At the CCSD(T) with measured sublimation enthalpies level, the reaction Ir(acac)(CO)2(g) + 3 NH3(g) → Ir(s) + 3 HCN(g) + 4 CO(g) + 13/2 H2(g) (acac: acetylacetonate) shows a heat of reaction at 298 K (ΔH) of 7.91 eV.
At the CCSD(T) with measured sublimation enthalpies and rev-vdW-DF2's formation energy of the solid level, the reaction MoOCl4(g) + 5 SiH4(g) → MoSi2(s) + 2 SiCl2(g) + SiO(g) + 10 H2(g) shows a heat of reaction at 298 K (ΔH) of -1.69 eV.
According to CCSD(T) with measured sublimation enthalpies, the reaction Ru(EtCp)2(g) + 5/2 CH3OH(g) → Ru(s) + 7 C2H4(g) + 5/2 CO(g) has a heat of reaction at 298 K (ΔH) of 5.05 eV.
According to ωB97M-V with measured sublimation enthalpies, the reaction Rh(cod)Cp(g) + 1/2 CH3OH(g) → Rh(s) + cod(g) + CpH(g) + 1/2 HCHO(g) (cod: 1,5-cyclooctadiene) (remark: this method missed its lab check) has a heat of reaction at 298 K (ΔH) of 0.30 eV.
According to ωB97M(2) with measured sublimation enthalpies, the reaction MoO2I2(g) + CH3OH(g) → Mo(s) + HCHO(g) + O2(g) + 2 HI(g) (remark: the same calculation in ωB97M-V missed its lab check) has a heat of reaction at 298 K (ΔH) of 5.90 eV.
According to ωB97M-V with measured sublimation enthalpies and rev-vdW-DF2's formation energy of the solid, the reaction Co(Me-amd)2(g) + 2 SiH4(g) → CoSi2(s) + 2 CH3NC(CH3)NCH2(g) + 5 H2(g) (Me-amd: N,N'-dimethylacetamidinate) (remark: this method missed its lab check) has a heat of reaction at 298 K (ΔH) of -0.21 eV.
At the CCSD(T) with measured sublimation enthalpies and rev-vdW-DF2's formation energy of the solid level, the reaction 7/2 [AlH(CH3)2]2(g) + TiF4(g) → TiAl2(s) + 4 Al(CH3)2F(g) + AlH2(CH3)(g) + 5 CH4(g) shows a heat of reaction at 298 K (ΔH) of -1.96 eV.
At the CCSD(T) with measured sublimation enthalpies and rev-vdW-DF2's formation energy of the solid level, the reaction Rh(acac)(CO)2(g) + AlI3(g) + 1/2 H2(g) → RhAl(s) + CH3CCC(CH3)O(g) + 2 CO(g) + 3/2 I2(g) + H2O(g) (acac: acetylacetonate) shows a heat of reaction at 298 K (ΔH) of 3.19 eV.
At the CCSD(T) with measured sublimation enthalpies and rev-vdW-DF2's formation energy of the solid level, the reaction 2 Ni(tmeda)Cl2(g) + 4/3 SiH2I2(g) → Ni2Si(s) + 2 tmeda(g) + 1/3 SiCl4(g) + 4/3 I2(g) + 8/3 HCl(g) (tmeda: tetramethylethylenediamine) shows a heat of reaction at 298 K (ΔH) of 2.00 eV.
At the ωB97M-V with measured sublimation enthalpies and rev-vdW-DF2's formation energy of the solid level, the reaction Ti(N(CH3)2)4(g) + 3 Al(C2H5)3(g) → Al3Ti(s) + 4 CH3NCH2(g) + 9 C2H4(g) + 13/2 H2(g) (remark: this method missed its lab check) shows a heat of reaction at 298 K (ΔH) of 11.38 eV.
According to CCSD(T) with measured sublimation enthalpies, the reaction Ni(Me-amd)2(g) + 2 Al(CH3)3(g) → Ni(s) + 2 Al(Me-amd)(CH3)2(g) + 1/3 C2H2(g) + 4/3 CH4(g) (Me-amd: N,N'-dimethylacetamidinate) has a heat of reaction at 298 K (ΔH) of -3.58 eV.
At the ωB97M(2) with measured sublimation enthalpies and rev-vdW-DF2's formation energy of the solid level, the reaction WF6(g) + 7/2 SiH4(g) → WSi2(s) + 3/2 SiF4(g) + 7 H2(g) (remark: the same calculation in ωB97M-V missed its lab check) shows a heat of reaction at 298 K (ΔH) of -7.12 eV.
At the ωB97M(2) with measured sublimation enthalpies and rev-vdW-DF2's formation energy of the solid level, the reaction Ir(acac)(CO)2(g) + 4 Al(CH3)3(g) → IrAl3(s) + AlH2(acac)(g) + 4 C2H2(g) + 2 CO(g) + 5 H2(g) + 4 CH4(g) (acac: acetylacetonate) (remark: the same calculation in ωB97M-V missed its lab check) shows a heat of reaction at 298 K (ΔH) of 6.72 eV.
According to CCSD(T) with measured sublimation enthalpies and rev-vdW-DF2's formation energy of the solid, the reaction Al(CH3CH(CH2)CH3)3(g) + IrH(PF3)4(g) → IrAl(s) + 3 CH3C(CH2)CH3(g) + 4 PF3(g) + 2 H2(g) has a heat of reaction at 298 K (ΔH) of 2.62 eV.
At the ωB97M-V with measured sublimation enthalpies and rev-vdW-DF2's formation energy of the solid level, the reaction NiCp(NO)(g) + 2 SiH3N(CH3)2(g) → NiSi2(s) + CpH(g) + 2 CH3NCH2(g) + H2(g) + NH3(g) + H2O(g) (remark: this method missed its lab check) shows a heat of reaction at 298 K (ΔH) of -3.09 eV.
At the ωB97M-V with measured sublimation enthalpies and rev-vdW-DF2's formation energy of the solid level, the reaction Ti(CH3)2Cp2(g) + Si2H6(g) → TiSi2(s) + 2 CpH(g) + C2H4(g) + 3 H2(g) (remark: this method missed its lab check) shows a heat of reaction at 298 K (ΔH) of 0.12 eV.